First-principles data

PBE0-D3(BJ)//ωB97X-D3(BJ) gives the gas-phase dissociation MoPhF5 → MoF5 + Ph (remark: not checked against measurements) a bond dissociation energy at 0 K of 1.40 eV.

ωB97M-V//ωB97X-D3(BJ) gives the splitting of a free SiF3(OH) molecule into neutral SiF2(OH) and F fragments (remark: not checked against measurements) a bond dissociation energy at 0 K of 7.04 eV.

r2SCAN-D4//ωB97X-D3(BJ) gives IrBr(CO)2(g) dissociating to IrBr(CO)(g) and CO(g) (remark: not checked against measurements; includes a large, rough spin-orbit shift) a bond dissociation energy at 0 K of 2.93 eV.

CCSD(T)//ωB97X-D3(BJ) predicts that the gas-phase dissociation GaEtCl2 → GaEtCl + Cl (remark: not checked against measurements) has a bond dissociation energy at 0 K of 4.39 eV.